DFT results

DD-RSH-CAM run on cubic BAs (space group F-43m), interstitial W (remark: a lower state may be missing; a charge may not be stable; this method missed its lab check) finished: highest stable charge = 2 e
DFT-HSE06 run on an O vacancy in amorphous In-Ga-Zn oxide (In:Ga:Zn = 2:1:1), mean over sites, Fermi level at the conduction band minimum, against ½O2 (remark: a learned potential made the glass; not checked against measurements; some of its traps are shallow in r2SCAN, and may ionise in a larger cell) finished: formation energy (charge 0) = 3.44 eV
PBEsol ΔSCF on r2SCAN+rVV10 geometries run on bare NiAl(110), C atom (bonded to H, 2 C and Hf; one of 5 alike) of intact adsorbed HfCp(NMe2)3, coverage 1.08 per nm² (remark: its lab check passed, but had no case like this; the hole is probably overscreened in this small cell; a charge-transfer final state, so the main line may lie higher) finished: core-level C 1s binding energy (from the Fermi level, calibrated to one measured line) = 285.45 eV
ωB97M-V//ωB97X-D3(BJ) run on gaseous cyclohexene finished: vertical ionization energy = 8.99 eV, adiabatic ionization energy = 8.63 eV
HSE06-D3(BJ)//r2SCAN+rVV10 run on hydroxylated α-cristobalite SiO2(101) (4.9 OH/nm², single silanols), etch step (*O)3GeF + H2O(g) → (*O)2GeF(OH) + *OH (H2O breaking the Ge-O back bond; Ge in place of the reacting Si atom), 1.63 nm² supercell (remark: not checked against measurements) finished: adsorption energy before reaction (negative if bound) = -0.67 eV, reaction energy (from the separated reactants to the product) = 0.01 eV, reaction energy (from the separated reactants to the product, at the best site found) = -0.16 eV
rev-vdW-DF2 run on dissociation of adsorbed SiHCl into adsorbed SiCl and H on Cu(111) finished: Si-H distance in the transition state (breaking bond) = 1.96 Å, magnitude of the transition state's imaginary frequency (rigid slab) = 444 cm-1, net Bader charge on the adsorbate in the transition state = 0.04 e, zero-point correction to the forward barrier = -0.08 eV
r2SCAN+rVV10//PBE0-D3(BJ) run on the gas-phase reaction CH2CHCHCHCCH → CH2CCHCHCCH + H finished: reaction enthalpy at 298 K = 371.2 kJ/mol
scalar-relativistic r2SCAN run on Ca + Rb system (two neutral atoms in free space), lowest electronic state found, positive when Rb carries the partial positive charge finished: dipole moment (0.25 Å apart) = 3.89 D, dipole moment (0.3 Å apart) = 2.83 D, dipole moment (0.35 Å apart) = 1.97 D, dipole moment (0.4 Å apart) = 0.63 D, dipole moment (0.45 Å apart) = 0.53 D, dipole moment (0.5 Å apart) = 0.75 D
DD-PBE0 run on oxygen vacancy in amorphous Ga–Zn–O (Ga:Zn = 2:1), mean value over samples (remark: a learned potential made the glass; not checked against measurements) finished: long-range migration barrier from the deepest site (charge +2) = 1.70 eV
transition-state theory on rev-vdW-DF2//r2SCAN+rVV10 run on amorphous Al2O3 with 7.2 OH per nm², reaction Mo(CO)6 → Mo(CO)5* + CO at a full inhibitor layer of methanethiol (bound by MeSH + OH* → CH3S* + H2O; 4.5 per nm²), less one molecule per cell,, 1.11 nm² cell, gas at 10 Pa (remark: not checked against measurements; from a constrained structure, not a true saddle; one patch of a glass that a learned potential made; the slab has a lower form; with estimated vibrations) finished: log10 of the net rate per site in s⁻¹, ignoring competing reactions (150 °C) = -23.8, log10 of the net rate per site in s⁻¹, ignoring competing reactions (250 °C) = -19.3, log10 of the net rate per site in s⁻¹, ignoring competing reactions (350 °C) = -16.3
PBE0-D3(BJ)/SMD//B3LYP-D4 with no outer waters run on solution-phase equilibrium H2O2 + [Hf(OH)2(H2O)6]²⁺ ⇌ [Hf(HO2)(OH)(H2O)5]²⁺ + 2 H2O (solvent: water), ligand, in any protonation state: peroxide (remark: not checked against measurements, and ωB97M-V/SMD's mean absolute error on binding constants is 8.1 log units) finished: log10 of the equilibrium constant at 25 °C = 4.7
r2SCAN+rVV10 run on InCl3 on a suspended single layer of MoS2, 0.72 intact molecules per nm² finished: deformation energy of the surface = 0.01 eV, deformation energy of the adsorbate = 0.16 eV, interaction energy of the deformed adsorbate and surface = -0.96 eV, nonlocal dispersion term of the adsorption energy = -0.38 eV, zero-point energy change on adsorption = 0.01 eV, highest harmonic wavenumber of the adsorbate = 367 cm-1